Calculated properties

We ran r²SCAN on C diffusion along the Σ9 (221)[1-10] symmetric tilt grain boundary in fcc Cu (remark: this method missed its lab check) and found that its substitutional carbon energy relative to the most stable carbon state there is 0.65 eV and its energy of the C interstitial relative to the lowest-energy C configuration there is 0.00 eV.
When Mo-site Mn at the commensurate tetragonal MoSi2(110)/TiN(111) heterointerface, N-terminated on the TiN side (0.71 nm² of interface per solute atom, surface cell ratio 4:9, relative rotation 0.1°, residual TiN strain 0.9% / 0.6%) is calculated with r²SCAN (remark: not checked against measurements; an idealized interface, with no sites tried inside the TiN; a lower, rearranged form isn't counted; the host has moments that may be an artifact; the fracture surfaces are metastable), the free-surface segregation energy (substitutional, bulk MoSi2 reference, solute on the MoSi2 fracture face, negative = binding) is -2.41 eV.